r2SCAN ΔSCF on r2SCAN+rVV10 geometries run on bare Ru(0001), C atom (bonded to 3 H and C) of intact adsorbed butanal, coverage 0.99 per nm² (remark: not checked against measurements; the hole is probably overscreened in this small cell; a charge-transfer final state, so the main line may lie higher) finished: core-level C 1s binding-energy shift (relative to C bonded to 3 H and C in gaseous butanal, after adding the adsorbate-free surface's work function) = -0.81 eV, final-state (screening) part of the C 1s shift (relative to C bonded to 3 H and C in gaseous butanal, after adding the adsorbate-free surface's work function) = -1.72 eV
HSE06 ΔSCF on r2SCAN+rVV10 geometries run on hydroxylated monoclinic HfO2 (-111) facet with 2.3 terminal OH and 2.3 μ-OH groups per nm², C atom (bonded to 3 H and C) of intact adsorbed EtSH, θ = 0.76 nm⁻² (remark: not checked against measurements) finished: C 1s ΔBE vs. C bonded to 3 H and C in EtSH gas = -0.70 eV
RPBE ΔSCF on r2SCAN+rVV10 geometries run on adsorbate-free Ir (111) facet, C atom (bonded to 2 H and 2 C; one of 2 alike) of intact adsorbed (1,3-cyclohexadiene)(methylcyclopentadienyl)iridium, θ = 0.98 nm⁻² (remark: not checked against measurements; partly dissociated, with a bond stretched by over 18%; the hole is probably overscreened in this small cell; a charge-transfer final state, so the main line may lie higher) finished: core-level C 1s binding-energy shift (relative to C bonded to 2 H and 2 C in gaseous Ir(MeCp)(chd), after adding the adsorbate-free surface's work function) = 1.01 eV
PBEsol ΔSCF on r2SCAN+rVV10 geometries run on amorphous SiO2 with 4.1 OH per nm², C atom (in C3H9OSi; bonded to 3 H and Si; one of 2 alike) of the adsorbed product of the step O-H* + SiMe3(OMe) → O-SiMe2(OMe)* + CH4, coverage 0.69 per nm² (remark: not checked against measurements; one small patch, and a learned potential made the glass; the surface is metastable, as it has a lower form; the product may have lower forms) finished: core-level C 1s binding-energy shift (relative to C bonded to 3 H and Si in gaseous SiMe3(OMe)) = 0.10 eV
r2SCAN ΔSCF on HSE06 geometries run on SiO2 on the polar planes of SiC (4H polytype, model 2), C atom (bonded to 3 Si at 1.99 to 2.00 Å; 0.0 Å from the defect's centre; 0.4 Å into the amorphous SiO2 from the interface at the Si face (0001) of 4H-SiC) at a C dangling bond (backed by three Si, a C adatom over a second-layer C) (charge 0; spin moment 1 μB; 0.4 Å into the amorphous SiO2 from the interface at the Si face (0001) of 4H-SiC) in a stack (remark: atoms' shifts narrowly missed their lab check; one small model of the interface; the mean of any spin-split line; includes this model's interface dipole) finished: C 1s core-level shift relative to the mean binding energy inside defect-free 4H-SiC = 0.47 eV
PBEsol ΔSCF on r2SCAN+rVV10 geometries run on amorphous Al2O3 with 7.2 OH per nm², C atom (in C3H9Si; bonded to 3 H and Si; one of 3 alike) of the adsorbed product of the step O-H* + SiMe3(NMe2) → O-SiMe3* + HNMe2, coverage 0.90 per nm² (remark: not checked against measurements; one small patch, and a learned potential made the glass; the surface is metastable, as it has a lower form; the product may have lower forms) finished: binding-energy offset of the C 1s XPS peak from that of C bonded to 3 H and one Si in gas-phase N-(trimethylsilyl)dimethylamine = -1.12 eV
PBEsol ΔSCF on r2SCAN+rVV10 geometries run on bare NiSi(010), in the setting Pnma, whose b is the shortest axis, C atom (bonded to 3 H and C; one of 4 alike) of intact adsorbed SiH3(NiPr2), coverage 0.89 per nm² (remark: not checked against measurements; the thin slab distorts; the surface is metastable, as it has a lower form) finished: chemical shift of the carbon 1s binding energy relative to C with 3 H and one C as neighbours in SiH3(NiPr2) vapour after adding the work function of the surface without adsorbate = -0.87 eV
r2SCAN ΔSCF on r2SCAN+rVV10 geometries run on bare amorphous InGaZnO4, C atom (bonded to 3 H and N; one of 6 alike) of intact adsorbed ZrCp(NMe2)3, coverage 0.86 per nm² (remark: not checked against measurements; one small patch, and a learned potential made the glass; at best metastable, as a reacted form is lower) finished: C 1s CLS w.r.t. C coordinated to 3 H and 1 N in the free CpZr(NMe2)3 molecule = 0.37 eV, initial-state part of the C 1s shift (relative to C bonded to 3 H and N in gaseous ZrCp(NMe2)3) = 1.43 eV, final-state (screening) part of the C 1s shift (relative to C bonded to 3 H and N in gaseous ZrCp(NMe2)3) = -1.06 eV
PBEsol ΔSCF on r2SCAN+rVV10 geometries run on clean TiN(100) surface, C atom (bonded to 3 H and Al; one of 2 alike) of intact adsorbed AlMe2(OiPr), θ = 0.86 nm⁻² (remark: not checked against measurements; the hole is probably overscreened in this small cell) finished: shift in carbon 1s binding energy from that of C bonded to 3 H and Al in vapor-phase dimethylaluminum isopropoxide (DMAI), once the pre-adsorption surface work function is added = -2.28 eV
r2SCAN ΔSCF on r2SCAN+rVV10 geometries run on dimerized Si(100) (2×1) with a monolayer of Cl, one on each dimer atom, C atom (in CH3; bonded to 3 H, and to Si of the surface) of reacted GaMe3 (split into C2H6ClGa (with Cl from the slab, with no bond to the surface) and CH3 (on Si)), θ = 0.85 nm⁻² (remark: not checked against measurements; other products may be lower) finished: C 1s BE shift relative to C coordinated to 3 H and one Ga in trimethylgallium (TMG) vapor = -0.26 eV, initial-state part of the C 1s shift (relative to C bonded to 3 H and Ga in gaseous GaMe3) = 1.65 eV, final-state (screening) part of the C 1s shift (relative to C bonded to 3 H and Ga in gaseous GaMe3) = -1.91 eV
RPBE ΔSCF on r2SCAN+rVV10 geometries run on clean RuAl(110) surface, C atom (in C4H11NSi; bonded to 2 H, N and C; one of 2 alike) of reacted SiH3(NEt2) (split into C4H11NSi (on Al and Ru) and 2 × H (on Ru)), θ = 1.00 nm⁻² (remark: not checked against measurements; other products may be lower) finished: core-level C 1s binding-energy shift (relative to C bonded to 2 H, N and C in gaseous SiH3(NEt2), after adding the adsorbate-free surface's work function) = -1.35 eV
RPBE ΔSCF on r2SCAN+rVV10 geometries run on Mo(110)-(2×1) with 0.5 ML of O in threefold hollow sites, C atom (in C9H17HfN2; bonded to 3 H and N; one of 4 alike) of reacted HfCp(NMe2)3 (split into C9H17HfN2 (on Mo and O) and C2H6N (on Mo)), θ = 0.89 nm⁻² (remark: not checked against measurements; other products may be lower) finished: shift in carbon 1s binding energy from that of carbon bonded to 3 H and N in cyclopentadienyltris(dimethylamido)hafnium vapour, on adding the work function of the surface without the adsorbate = -0.63 eV